Calculated properties

compound & symmetry & case & theory & calculated minimum direct band gap [eV] \\
\hline
trigonal Al2LuYO6 & #164 & +1% biaxial strain in the (0001) plane & PBE & 3.938 \\